Computed values

We ran HSE on the (10-4) surface of Mn3(AsO4)2 (space group P21/c) (ending in half a plane of O over half a plane of O and O, from the bulk band edges) and found that its ionization energy is 7.43 eV.
When a Cr-for-Sc substitution (CrSc) in tetragonal ScGeSbO$_{6}$ (space group No. 102) is calculated with HSE, the trap level E$_{t}$ − E$_{v}$ (+/0) is 0.83 eV and the trap depth E$_{c}$ − E$_{t}$ (+/0) is 2.96 eV.
When a Tm-for-Ba substitution (TmBa) in NASICON-type BaZr$_{4}$P$_{6}$O$_{24}$ (optimal growth conditions for forming the defect) is calculated with r²SCAN with HSE06 band edges, the defect formation energy with E$_{F}$ halfway between the VBM and CBM is 1.63 eV.
We ran r²SCAN with HSE06 band edges on a vacancy on the Si sublattice (VSi) in monoclinic Ca$_{5}$Si$_{2}$N$_{6}$ (space group No. 12) (Wyck. 4i, x/a = 0.33, y/b = 0, z/c = 0.43) and found that its trap level E$_{t}$ − E$_{v}$ (2+/+) is 1.48 eV, its trap depth E$_{c}$ − E$_{t}$ (2+/+) is 2.24 eV, its trap level E$_{t}$ − E$_{v}$ (3-/4-) is 1.84 eV and its trap depth E$_{c}$ − E$_{t}$ (3-/4-) is 1.89 eV.
We ran PBE0 on a Ti-for-Hf substitution (TiHf) in monoclinic ZrHfO$_{4}$ (space group No. 7) (ordered alloy phase) and found that its trap level E$_{t}$ − E$_{v}$ (+/0) is 0.91 eV, its trap level E$_{t}$ − E$_{v}$ (0/-) is 4.08 eV and its trap level E$_{t}$ − E$_{v}$ (-/2-) is 5.48 eV.
We ran r²SCAN with HSE06 band edges on S on the Si site (SSi) in hexagonal AgLa$_{3}$SiS$_{7}$ (space group No. 173) (optimal growth conditions for forming the defect) and found that its defect formation energy with E$_{F}$ halfway between the VBM and CBM is 1.98 eV.
When a random alloy of GdV0.125Ti0.875O3 (space group Pnma) is calculated with r²SCAN+U, the cell volume per atom is 11.8 Å^3/atom.
When Sr6MnIn(BO3)6 (space group P-1) is calculated with r²SCAN+U, the shortest B–O bond length is 1.36 Å, the shortest Mn–O bond length is 1.95 Å, the shortest In–O bond length is 2.17 Å and the shortest Sr–O bond length is 2.51 Å.
We ran r²SCAN on monoclinic Au$_{3}$AgSc(11$\bar{2}$) surface (space group No. 8) (Au3AgSc-terminated, with Au3AgSc beneath) and found that its work function Φ is 4.48 eV.
When tetragonal Nb$_{3}$Si$_{2}$(100) surface (space group No. 127) (terminated by half a plane of Nb, with Si beneath) is calculated with r²SCAN, the outward shift δz of outer Nb atoms with respect to mid-slab is -0.21 Å.
When Fe on Ga's site next to interstitial Li in beta-Ga2O3 (space group C2/m) is calculated with HSE (remark: shallow levels aren't counted), the highest thermodynamically stable charge state is 2 e and the lowest stable q is 0 e.
We ran r²SCAN with HSE06 band edges on Cd vacancy in CdGaON (space group Pca21) and found that its unpaired electron count at charge -1 is 1 and its unpaired electron count at charge -2 is 0.00.